Crystal; Space group; System; Functional; Remark; Substitution energy [eV]
Ga2AlAsSb2; P3m1; Sn substituting for Al, 1 in 4; r2SCAN; doubtful; 1.21
2H-tin disulfide; -; bismuth replacing tin, biaxial ε∥ = -2.4% on (0001), doping level 1/9; LDA; doubtful: it includes the strain energy of another functional's geometry; 1.49
Nb3Ir; Pm-3n, No. 223; tungsten replacing niobium, 1 out of 24; LDA; doubtful: it includes the strain energy of another functional's geometry; 0.49
Hf3TiN4; Pm-3m, No. 221; carbon replacing nitrogen (next to 4 Hf and 2 Ti), 1 out of 16; MACE-MPA-0 (machine-learned potential); -; 1.28